Simulation summary

Ga₂Ru₃Mg₃B in P31m by LDA → near-Fermi-level density of states (DOS, window half-width ≈ 0.4 eV) 0.548 states/eV per atom
PdTa in P4/nmm, manganese-for-palladium substitution, 1/16 substitution by r2SCAN+rVV10 → near-Fermi-level density of states (DOS, window half-width ≈ 0.4 eV) 0.535 states/eV per atom
TiCu2Al in Fm-3m, Na substituting for Cu, 1 in 16 by HSE06 → near-Fermi-level density of states (DOS, window half-width ≈ 0.4 eV) 0.331 states/eV per atom
Al₃PdZr₂ in P6₃/mmc by PBEsol → near-Fermi-level density of states (DOS, window half-width ≈ 0.4 eV) 0.830 states/eV per atom, Voigt–Reuss–Hill shear modulus 80.40 GPa, Young's modulus (Voigt–Reuss–Hill average) 200.8 GPa, elastic constant C11 241.5 GPa, elastic constant C12 69.67 GPa, elastic constant C13 87.17 GPa
GeSiC in I-4m2, phosphorus-for-silicon substitution, 1/10 substitution by r2SCAN+SOC → near-Fermi-level density of states (DOS, window half-width ≈ 0.4 eV) 0.113 states/eV per atom
FeB in Cmcm, zinc-for-iron substitution, 1/12 substitution by LDA → near-Fermi-level density of states (DOS, window half-width ≈ 0.4 eV) 0.776 states/eV per atom, degree of spin polarisation around E_F -35.66 %, total spin magnetic moment of the cell 7.852 μ_B, highest spin magnetic moment among all atomic sites 0.934 μ_B
Pd6Ge2S in P31m, neutral Pd vacancy (4-fold site), 27-atom cell by HISS → near-Fermi-level density of states (DOS, window half-width ≈ 0.4 eV) 0.300 states/eV per atom
Sc2PdCuAl4 in Amm2 by vdW-DF3-opt1 → near-Fermi-level density of states (DOS, window half-width ≈ 0.4 eV) 0.379 states/eV per atom
SnGa₄Pd₃Ba₂ in C222, strontium-for-barium substitution, 1/6 substitution by HSE06 → near-Fermi-level density of states (DOS, window half-width ≈ 0.4 eV) 0.407 states/eV per atom
Ta2TiSi2C5 in P3m1, N substituting for C (next to 4 Si), 1 in 15 by HSE06 → near-Fermi-level density of states (DOS, window half-width ≈ 0.4 eV) 0.283 states/eV per atom
Sc₉SbGe₆ in P-31m, widely separated impurity pair by HSE12 → near-Fermi-level density of states (DOS, window half-width ≈ 0.4 eV) 0.401 states/eV per atom
Y8C3NS4 in R-3m, neutral C vacancy, 32-atom cell by HSE12 → near-Fermi-level density of states (DOS, window half-width ≈ 0.4 eV) 0.211 states/eV per atom
NbB₄ in C2/m by AM05 → near-Fermi-level density of states (DOS, window half-width ≈ 0.4 eV) 0.276 states/eV per atom
L12 Pd₃Ti in Pm-3m, tin-for-titanium substitution, 1/8 substitution by PBEsol (remark: doubtful: the average over energy may be far from the value at the Fermi level itself, and can even change the other way) → near-Fermi-level density of states (DOS, window half-width ≈ 0.4 eV) 0.599 states/eV per atom
AgRh₄La₂As₃ in C222 by HSE06 → near-Fermi-level density of states (DOS, window half-width ≈ 0.4 eV) 0.340 states/eV per atom
4H-NbSe2 in P-6m2, Br substituting for Se (site 1 of 4), 1 in 24 by LDA → near-Fermi-level density of states (DOS, window half-width ≈ 0.4 eV) 0.732 states/eV per atom